DFT results

r2SCAN+rVV10 with HSE06 band edges run on CsPbF₃(100)/Ca₄Sb₂O(001) interface finished: valence offset (film less substrate) = -2.68 eV
r2SCAN run on amorphous Si0.8Ga0.2O1.38N0.35 on Ga2AsSb (remark: a learned potential made the glass; this method failed its lab check) finished: insulator density = 2.655 g/cm³, insulator's optical permittivity = 2.536
dielectric-dependent PBE0 run on amorphous Ti0.6Mg0.4O1.6 on 4H-SiC (remark: a learned potential made the glass) finished: computed insulator gap = 5.182 eV
r2SCAN with HSE06 band edges run on Y3Si5 on Si(001), with segregated Mo (remark: this method failed its lab check) finished: electron barrier = 0.47 eV, hole barrier = 0.65 eV
HSE06 + SOC run on interface of ZnSe₀.₈₁₂₅Te₀.₁₈₇₅ with Zn₀.₇₅Mg₀.₂₅Se, coherently strained to (001)-oriented GaAs finished: electron barrier from the first layer into the second = -0.033 eV, hole barrier from the first layer into the second = 0.570 eV, computed first layer's gap = 2.006 eV, computed second layer's gap = 2.543 eV
HSE06 + SOC run on Al0.875Ga0.125Sb/In0.3125Al0.6875Sb on InAs0.6875Sb0.3125(001) finished: electron barrier from the first layer into the second = 0.087 eV, hole barrier from the first layer into the second = -0.096 eV, computed first layer's gap = 1.348 eV, computed second layer's gap = 1.339 eV
r2SCAN+rVV10 run on TiSb₂(101)/In₂O₃(110) interface (remark: this method failed a lab check: work of separation) finished: work of separation = 1.48 J/m²
a dielectric-dependent hybrid + SOC run on interface of PbSn₀.₂₅Ti₀.₇₅O₃ with AgNbO₃, coherently strained to (001)-oriented AgNbO₃ finished: hole barrier from the first layer into the second = 0.164 eV, computed first layer's gap = 2.561 eV, computed second layer's gap = 2.263 eV
r2SCAN+rVV10 run on film of Sr(111) on Ta₂C(01−11) finished: work of separation = 1.76 J/m², work of adhesion (at most twice the metal's surface energy) = 0.86 J/m², contact angle = 0 degrees, spacing = 2.74 Å
r2SCAN run on a-Al₂O₃ with a PbTl overlayer (remark: a learned potential made the glass; this method failed a lab check: effective work function on HfO₂) finished: effective work function = 3.887 eV
r2SCAN+rVV10 run on film of RuAl(110) on CdF₂(111) finished: spacing = 1.56 Å
r2SCAN+rVV10 run on MoSTe/phosphorene heterobilayer finished: binding energy = 19.03 meV/Å², spacing = 3.721 Å, interface dipole = -0.128 eV
r2SCAN+rVV10 run on Cr₅B₃(001)/cubic ZnS(100) interface (remark: this method failed a lab check: work of separation) finished: work of separation = 3.09 J/m²
r2SCAN run on MgEr on AlN(10-10) finished: interface energy = 0.96 J/m²
r2SCAN with HSE06 band edges run on interface between WB₂ and AlSb(001) (remark: this method failed its lab check) finished: electron barrier = 0.89 eV, hole barrier = 0.68 eV
r2SCAN run on a-ZrO₂ with a crystalline ZrAlN₂ overlayer, with 4.5 O/nm² at the interface (remark: a learned potential made the glass) finished: work function of the parted electrode = 5.416 eV
r2SCAN+rVV10 run on film of CuAu(101) on CuAlO₂(01−12) finished: spacing = 2.18 Å
r2SCAN+rVV10 run on Hf(0001)/RuAl(111) interface finished: work of separation = 5.69 J/m², shortest distance across = 2.34 Å, contact potential = 0.11 eV
r2SCAN+rVV10 run on LaGa₂(0001)/GeSe(001) interface (remark: this method failed a lab check: work of separation) finished: work of separation = 2.12 J/m²
r2SCAN run on GaN with an a-Be₀.₉Mg₀.₁O overlayer (remark: a learned potential made the glass) finished: insulator density = 2.426 g/cm³, insulator's optical permittivity = 2.646
r2SCAN+rVV10 run on Na₃As(10-11)/SrP(10-10) interface finished: work of separation = 0.94 J/m², shortest distance across = 2.76 Å, interface dipole = -0.71 eV
HSE06 run on Al in place of Si at the interface of C54-TiSi2(111) on Si(001), 1.12×10¹⁴ per cm² (remark: an idealized interface; the same calculation in r2SCAN failed its lab check) finished: energy relative to the main interface site (in place of Si, in the interior of Si) = 1.50 eV, energy relative to the main interface site (in place of Si, in the third atomic layer of Si) = 0.62 eV, energy relative to the main interface site (in place of Si, in the first atomic layer of Si) = 0.00 eV, energy relative to the main interface site (in place of Ti, in the second atomic layer of C54-TiSi2) = -0.22 eV, energy relative to the main interface site (in place of Si, in the interior of C54-TiSi2) = 0.77 eV
r2SCAN+rVV10 run on Nb₅Te₄(110)/InS(010) interface (remark: this method failed a lab check: work of separation) finished: work of separation = 0.76 J/m²
HSE06 run on As substituting for Si at the C54-TiSi₂(311)/Si(111) interface, 1.3×10¹⁴ per cm² (remark: an idealized interface; the same calculation in r2SCAN failed its lab check) finished: electron barrier = 0.43 eV, hole barrier = 0.72 eV
r2SCAN run on substitutional Ga on the Ge site at the NiGe(212)/Ge(001) interface, 0.78×10¹⁴ per cm² (remark: the contact is strongly strained; an idealized interface; this method failed its lab check) finished: segregation energy (from the interior of Ge) = -0.49 eV, segregation energy (from the interior of NiGe) = -0.18 eV
r2SCAN run on NbSi2 on ZnS(001) finished: interface energy = 1.24 J/m²
r2SCAN+rVV10 run on KZnF₃(100)/Ca₄Al₆O₁₃(100) interface finished: work of separation = 1.52 J/m², shortest distance across = 1.74 Å, interface dipole = 2.05 eV
r2SCAN+rVV10 run on film of Ta(110) on MoSi-terminated Mo₃Si(001) (remark: this method failed its lab check) finished: work of separation = 4.84 J/m², work of adhesion (at most twice the metal's surface energy) = 4.84 J/m², contact angle = 46 degrees
r2SCAN+rVV10 run on InBi(102)/Ba₂MgWO₆(111) interface finished: shortest distance across = 2.15 Å, interface dipole = 1.92 eV
r2SCAN run on 4H-SiC with an a-Y₀.₈B₀.₂O₁.₅ overlayer (remark: a learned potential made the glass) finished: insulator density = 4.644 g/cm³, insulator's optical permittivity = 3.520
r2SCAN+rVV10 with HSE06 band edges run on PtTeSe on ZrSe2 (remark: this method failed a lab check: barrier for holes) finished: hole barrier from the lower sheet into the upper = -0.298 eV
r2SCAN+rVV10 with HSE06 band edges run on TaC(100)/1L-MoS₂ (remark: this method failed a lab check: a barrier's change between two contacts, against spectra) finished: electron barrier = 0.215 eV, hole barrier = 1.862 eV